Simulation summary

Task: estimate the r2SCAN+rVV10 result for an inhibitor layer of aniline (bound by aniline → C6H6N* + ½ H2) on clean Rh(111) surface (lateral cell area: 0.99 nm²) (remark: this method missed its lab check on layers' densities and losses).
Answer: differential reaction energy per molecule between coverages of 0 and 1 nm⁻² -2.34 eV

Q: What does rev-vdW-DF2//r2SCAN+rVV10 give for an inhibitor layer of hexanethiol (bound by HexSH → C6H13S* + ½ H2) on bare Mo(110) (1.54 nm² cell) (remark: r2SCAN+rVV10 missed its lab check on layers' densities and losses)?
A: The differential reaction energy per molecule between coverages of 0 and 0.7 nm⁻² is -2.99 eV.

Q: What does optB88-vdW//r2SCAN+rVV10 give for an inhibitor layer of acetone (bound by acetone → C3H5O* + ½ H2) on pristine (100) surface of TiN (lateral cell area: 1.78 nm²) (remark: r2SCAN+rVV10 missed its lab check on layers' densities and losses)?
A: The differential reaction energy per molecule between coverages of 0 and 0.6 nm⁻² is -1.26 eV.

Q: What does r2SCAN+rVV10 give for an inhibitor layer of benzenethiol (bound by PhSH → C6H5S* + ½ H2) on clean Ru(0001) surface (lateral cell area: 1.57 nm²) (remark: this method missed its lab check on layers' densities and losses)?
A: The differential reaction energy per molecule between coverages of 0 and 0.6 nm⁻² is -4.57 eV.

Task: estimate the rev-vdW-DF2//r2SCAN+rVV10 result for an inhibitor layer of (dimethylamino)dimethyl(3,3,3-trifluoropropyl)silane (bound by SiMe2(C2H4CF3)(NMe2) → SiC6H13NF3* + CH3*) on bare W(110) (1.48 nm² cell) (remark: r2SCAN+rVV10 missed its lab check on layers' densities and losses; this form may be reached only by further steps).
Answer: differential reaction energy per molecule between coverages of 0 and 0.7 nm⁻² -2.64 eV

Task: estimate the rev-vdW-DF2//r2SCAN+rVV10 result for an inhibitor layer of (dimethylamino)trimethylsilane (bound by SiMe3(NMe2) → SiC5H14N* + ½ H2) on bare tetragonal W₂N(001), β-Mo₂N-type (lateral cell area: 1.46 nm²) (remark: r2SCAN+rVV10 missed its lab check on layers' densities and losses; its electronic state is in doubt; the slab has a lower form).
Answer: differential reaction energy per molecule between coverages of 0 and 0.7 nm⁻² -1.74 eV

Q: What does ωB97M-V//r2SCAN+rVV10 give for an inhibitor layer of aniline (bound by aniline + OH* → C6H6N* + H2O) on hydroxylated monoclinic HfO₂(1̄11) surface with 2.3 terminal and 2.3 bridging OH groups per nm² (lateral cell area: 1.31 nm²) (remark: r2SCAN+rVV10 missed its lab check on layers' densities and losses)?
A: The differential reaction energy per molecule between coverages of 0 and 0.8 nm⁻² is 0.03 eV.

Q: What does optB88-vdW//r2SCAN+rVV10 give for an inhibitor layer of 3-hexyne (bound by hexyne → C6H9* + ½ H2) on uncovered cubic TaN(100) in a distorted form (lateral cell area: 1.54 nm²) (remark: r2SCAN+rVV10 missed its lab check on layers' densities and losses; its electronic state is in doubt)?
A: The differential reaction energy per molecule between coverages of 0 and 0.6 nm⁻² is -2.19 eV.